Computed values

Within r2SCAN+rVV10//rev-vdW-DF2, CHCHCHCCH* → CHCHCCH* + CH* on Si-terminated IrSi(011) (b < a < c) (remark: not checked against measurements) is found to have a reaction energy with each species adsorbed separately of 0.64 eV. β-Ga2O3 (C2/m) with Lu on 8.33% of the Ga sites (3.2×10²¹ cm⁻³) (periodic array of neutral dopants, site beside 6 O, at the undoped r2SCAN lattice, no spin-orbit coupling) was studied in LAK on r2SCAN geometries (remark: the same calculation in HSE06 missed its lab check), where its calculated doping-induced band gap change between the host-like band edges equals 0.305 eV. thermal ALD of Ru on Ru(0001) from Ru(Me-amd)2(CO)2, then AlH3(N(CH3)3) (doses: 10 Pa for 2 s then 100 Pa for 10 s, with 5 s purges, Me-amd: N,N'-dimethylacetamidinate) was studied in a mean-field microkinetic model on rev-vdW-DF2 (worse than guessing on published processes) (remark: this model missed its lab check; the model has no sink for the precursor's carbon, so any that stays limits growth; by-products leave only because the model's crowding weakens their binding; the cycles deposit an excess of the co-reactant's metal, with solid AlN favoured; the co-reactant alone keeps depositing its own metal), where its net Ru GPC at 100 °C equals 0.0087 atoms/nm², its net Ru GPC at 200 °C equals 0.0086 atoms/nm² and its net Ru GPC at 400 °C equals 0.088 atoms/nm². An added O atom (bonded to 5 Ti at 2.05 to 2.26 Å; in the electrode's outer plane) at O on N's site (in the electrode's outer plane) in a stack of amorphous HfO2 between TiN(001) electrodes was studied in r2SCAN ΔSCF (remark: atoms' shifts narrowly missed their lab check; one small model of the interface; the stack has a lower, rebuilt form; the oxide's binding energies are probably too high), where its O 1s XPS peak position in binding energy (EF = 0, calibrated to one measured peak) equals 530.69 eV. Within a collision-limit estimate on r2SCAN-D4//PBE0-D3(BJ), the gas-phase reaction GaMe2(NEt2) → GaMe(NEt2) + Me (remark: not checked against measurements) is found to have a log10 of an upper bound on the high-pressure rate constant in s⁻¹ at 200 °C of -14.0, a log10 of an upper bound on the high-pressure rate constant in s⁻¹ at 300 °C of -8.3 and a log10 of an upper bound on the high-pressure rate constant in s⁻¹ at 400 °C of -4.3. Within r2SCAN+rVV10//rev-vdW-DF2, MoCl3* on Si-terminated Mo5Si3(110) (remark: the same calculation in rev-vdW-DF2 missed its lab check) is found to have an adsorbate binding energy (negative = attractive) of -4.78 eV and an E_form (ref. Mo(s), HCl(g), H2(g)) of -4.09 eV. Within HSE06 hybrid DFT, Zr_{Bi} in monoclinic BiSbTe3 (P2/m, monoclinic) (ordered alloy, elemental reference states for all atomic chemical potentials) (remark: an unsure finite-size correction; a hybrid suits this metal reservoir poorly; not checked against measurements) is found to have a defect formation energy E^f for a mid-gap Fermi level of -2.06 eV, a most stable charge state with the Fermi level at midgap of 1 e and a formation energy E_f of the defect with charge +1 for a Fermi level at the top of the valence band of -2.37 eV. A C atom (bonded to H, 2 C and Ni; one of 2 alike) of intact adsorbed NiCp2 on clean (110)-oriented RuAl surface (coverage = 1.00/nm2) was studied in r2SCAN+rVV10 (remark: partly dissociated, with a bond stretched by over 18%), where its C–H bond length equals 1.09 angstrom, its shortest C-C bond distance equals 1.43 angstrom, its largest bonded C–C distance equals 1.45 angstrom, its C–Ni bond length equals 2.01 angstrom and its height along the surface normal, measured from the adsorbate-free slab's topmost heavy atom equals 3.3 angstrom. Within DFT (PBEsol), Ru_5 on graphene (not reacted with the substrate) (remark: the same calculation in r2SCAN+rVV10 missed its lab check; the program warned about an electronic state) is found to have an energy of the heaped or upright form less the flat-lying form of -1.56 eV. LaPd2Si2 (I4/mmm) was studied in r2SCAN + Boltzmann transport (remark: this method missed its lab check), where its ρa(295 K), phonon-limited equals 25.1 micro-ohm cm, its electrical resistivity due to phonon scattering at 295 K, current along c equals 10.5 micro-ohm cm and its phonon-limited electrical resistivity at 295 K, averaged over directions equals 17.2 micro-ohm cm. Within r2SCAN+rVV10, La-substituted wurtzite Al0.83Sc0.17N (8.33% cation-site substitution) (zero stress, one Al36Sc8La4N48 special quasirandom structure (SQS)) (remark: the same calculation in HSE06 missed its lab check) is found to have a calculated energy gap (counting any defect levels) of 2.89 eV. Within HSE06 hybrid DFT, V_O near the a-ZrO2/a-Al2O3 interface (distance to interface 1 = 5.4 Å, in a-ZrO2, Zr coordination number 3) (remark: one site in one model; a metastable level; this method missed its lab check) is found to have a thermodynamic transition level ε(+1/0) relative to the valence band maximum of amorphous ZrO2 of 4.01 eV, an Ec − E(+1/0), amorphous ZrO2 of 1.05 eV, a thermodynamic transition level ε(+1/0) relative to the valence band maximum of amorphous Al2O3 of 4.03 eV and an Ec − E(+1/0), amorphous Al2O3 of 1.40 eV. wurtzite Al0.75Sc0.25N doped with Ti (18.8% of cation sites), charge-compensated by cation vacancies (6.25% of cation sites) (fully relaxed, single Al24Sc12Ti9N48 SQS, single domain) was studied in r2SCAN meta-GGA (remark: the same calculation in r2SCAN+rVV10 missed its lab check), where its piezoelectric charge constant d33 equals 58.6 pm/V, its piezoelectric charge constant d31 equals -18.4 pm/V, its piezoelectric charge constant d15 equals -1.0 pm/V and its effective d33,f of a film clamped by its substrate, along c equals 24.57 pm/V. gaseous InCl2(NEtMe)⁻ (doublet, anion of: dichloro(ethylmethylamido)indium) was studied in ωB97X-D3(BJ), where its center-to-ligand In-Cl separation equals 2.456 angstrom, its indium–nitrogen distance equals 2.116 angstrom, its Cl–In–Cl valence angle equals 105 °, its minimum bond angle θ(Cl–In–N) equals 103 ° and its max. bond angle Cl-In-N equals 109 °. V_O near the a-HfO2/a-InGa3Zn2O8 interface (distance to interface 1 = 6.3 Å, in a-InGa3Zn2O8, nearest neighbors 2 × Ga, 1 × In) was studied in HISS (remark: one site in one model; a nearby site is lower; a lower state of another sort isn't counted; a lower structure may be missing; the same calculation in HSE06 missed its lab check), where its effective electron correlation energy, U_eff, of the defect in charge state +1 equals -1.57 eV. the transition state of the gas-phase ligand exchange SiH(CH3)3 + Al(CH3)3 → Si(CH3)4 + AlH(CH3)2 (singlet path) was studied in ωB97X-D3(BJ), where its imaginary frequency ν‡ (absolute value) equals 248 1/cm, its additional inter-reactant Si–Al bond distance equals 2.68 angstrom, its MBO of the extra Si–Al bond between the two reactants equals 0.27 and its overall charge on the first reactant's atoms by Hirshfeld (stockholder) partitioning equals 0.05 e. AlCl adlayer on the Al/Rh-terminated RhAl(110) surface (surface cell area 1.01 nm²) was studied in rev-vdW-DF2 (remark: not checked against measurements; the surface itself rearranges), where its average adsorption energy per adsorbate at a coverage of 9.9 nm⁻² (negative if bound) equals -2.54 eV and its average adsorption energy per adsorbate at a coverage of 10.9 nm⁻² (negative if bound) equals -2.28 eV. A surface Ta atom (bonded to 4 N, and to N of the adsorbate; 0.5 Å below the adsorbate-free surface's top heavy atom) beside intact adsorbed HfCp(NMe2)3 on bare cubic TaN(100), distorted (coverage 0.65 per nm²) was studied in r2SCAN ΔSCF on r2SCAN+rVV10 geometries (remark: its lab check passed, but had no case like this; the thin slab distorts; the surface is metastable, as it has a lower form; the slab is probably too thin, so it may be 0.4 eV off; its calibration, in a metal, may not carry over; a bond of the surface opens), where its BE(Ta 4f7/2) relative to the Fermi edge with single-line experimental calibration equals 23.39 eV. The band of the Si-H stretch of SiH bonded to two C and Si (one mode per cell) at the reacting site after the step CH3(g) + H* → CH4(g) (at a surface Si atom) on H-covered 3C-SiC(001)-2×1 (cell area 1.5 nm²) was studied in r2SCAN+rVV10 (remark: the product may have lower forms), where its d_avg of the bonds involved in the stretching mode equals 1.490 angstrom and its Cartesian harmonic force constant k coupling the two atoms along their bond equals 15.9 eV/Å². Within DFT (PBEsol), the Ca vacancy on the Ca termination of C15-phase Al2Ca(111) (topmost atoms moved to the most favorable positions found, as-cut periodicity retained) (remark: not checked against measurements; this form of the face wouldn't be stable in equilibrium) is found to have an effective formation energy at 300 °C relative to the stoichiometric bulk crystal of 0.28 eV. Within r2SCAN+rVV10, the reaction MoCl5 → MoCl4* + Cl* at a full inhibitor layer of aniline (bound by aniline → C6H6N* + H*; 2.7 per nm²) on unpassivated (010)-oriented NiSi (Pnma axes, with b the smallest lattice constant) (1.13 nm² supercell) (remark: an unconfirmed saddle; the slab has a lower form) is found to have a partial charge of the reacting Mo atom at the transition state from Bader analysis of 1.56 e and a partial charge of the reacting Cl atom at the transition state from Bader analysis of -0.61 e. Within a collision-limit estimate on PBE0-D3(BJ), the gas-phase reaction Fe(CO)5 → Fe(CO)4 + CO (remark: not checked against measurements; a ground state's spin is unsure) is found to have a log10 of an upper bound on the high-pressure rate constant in s⁻¹ at 200 °C of 2.3, a log10 of an upper bound on the high-pressure rate constant in s⁻¹ at 300 °C of 5.3 and a log10 of an upper bound on the high-pressure rate constant in s⁻¹ at 400 °C of 7.4. Within r2SCAN-D4//ωB97X-D3(BJ), the dissociative attachment process e + ReCl4 → Cl + ReCl3⁻ in the gas phase (remark: not checked against measurements; a ground state's spin is unsure) is found to have a thermodynamic threshold energy at 0 K of 1.19 eV. CHCHCH on Ni(111) was studied in RPBE//rev-vdW-DF2 (remark: the same calculation in rev-vdW-DF2 missed its lab check), where its E_f (vs. CH4(g), H2(g)) equals 4.22 eV. Se on Ge's site in zinc-blende GeSi (F-43m) (ordered model, charge +1, 1 unpaired electron, no free-carrier scattering, 1e20 defects/cm³) was studied in HSE06 (partly with r2SCAN force constants) + T-matrix and Boltzmann transport (remark: the same calculation in r2SCAN missed its lab check on dopants that give free carriers; leaves out scattering by the defect's spin or reorientation; from a small supercell, whose images affect the defect strongly; the real, disordered material conducts heat much less well), where its LTC at room temperature with a 20 nm boundary MFP equals 7.98 W m-1 K-1, its LTC at room temperature with a 100 nm boundary MFP equals 15.6 W m-1 K-1 and its LTC at room temperature with a 1000 nm boundary MFP equals 24.7 W m-1 K-1. gas-phase TaCl2Br3 fragmenting into TaCl2Br2 and atomic bromine was studied in r2SCAN-D4//ωB97X-D3(BJ) (remark: not checked against measurements), where its bond dissociation energy at 0 K equals 3.05 eV. Within rev-vdW-DF2, Rh(CH3)(PF3)2 on Rh(211) (remark: some starts fell apart, so it may be short-lived) is found to have a Bader charge on the adsorbate (net) of -0.26 e, a ΔWF on adsorption, 1.78 nm² per adsorbate of 0.20 eV and a highest harmonic wavenumber of the adsorbate of 3060 1/cm. Within ωB97M-V//ωB97X-D3(BJ), the gas-phase dissociation TiCl4(OMe2)⁻ → TiCl3(OMe2) + Cl⁻ (remark: not checked against measurements) is found to have a dissociation energy at 0 K of 2.22 eV. P_{O} in monoclinic hafnium oxide (on O bonded to 4 Hf at 2.20 Å on average, magnetization 0 μB per cell at charge +3 and 1 μB per cell at charge +2, not the lowest-energy form at charge +2) was studied in HSE06 + one-dimensional multiphonon theory (remark: it has rearranged away from the named sites; one charge is never the lowest (negative U); the carrier changes its orbital on the way; from an extrapolated curve; near or past the s-wave limit, so it only shows fast capture; such values missed their lab check badly, and real capture can be far faster), where its electron capture cross section by direct multiphonon emission at room temperature for the defect in charge state +3 equals 3.3e-13 cm², its electron capture cross section by direct multiphonon emission at 150 K for the defect in charge state +3 equals 6.7e-13 cm², its electron capture cross section by direct multiphonon emission at 450 K for the defect in charge state +3 equals 2.1e-13 cm², its nonradiative electron capture coefficient at room temperature, direct multiphonon emission, for a center initially in charge state +3 equals 3.1e-06 cm³/s and its apparent activation energy for thermally activated electron capture, from σn(T) near 300 K, capture at charge +3 equals -0.03 eV. Within LAK with a full core hole on r2SCAN geometries, an O atom (neighbours Ga at 1.91 Å (which has 5 O), In at 2.23 Å (6 O), In at 2.25 Å (6 O), In at 2.36 Å (5 O)) in a-In-Ga-O (cation ratio In:Ga = 3:1) (1 eV broadening applied, energies calibrated with the experimental ZnO peak, for defect-free quenched realization 1 after reorganising to a lower-energy structure) (remark: such values missed their lab check; a learned potential made the glass) is found to have a X-ray absorption onset E_onset at the O K edge (0.25 Mb criterion) of 532.17 eV, an absorption-weighted mean photon energy ⟨E⟩ at the O K edge from 528 to 548 eV of 537.96 eV, an O K-edge XANES peak energy (peak 1 of 2) of 534.0 eV and a hν at the 2nd of 2 O K-edge absorption maxima of 537.0 eV. the Σ21 (4-21)[11-2] symmetric tilt grain boundary in bcc Ta was studied in r2SCAN + Landauer transport (remark: this method missed its lab check), where its resistance–area product (RA) equals 0.707 fΩ m², its mean electron reflection probability equals 55.1 % and its ballistic Landauer conductance per unit area equals 0.7796 ×10¹⁵ S/m². Within DD-RSH-CAM + a hydrogenic model with r2SCAN's band mass, In_{Cd} in hexagonal cadmium sulfide (remark: this method missed its lab check) is found to have an E(+/0) - E_VBM of 2.78 eV and an E_CBM - E(+/0) of 0.03 eV. In experiments on CdS (P63mc), the defect level below the conduction band is 33.8 meV (for In, donor, Cd site) and the defect level below the conduction band is 33.8 meV (for In, donor).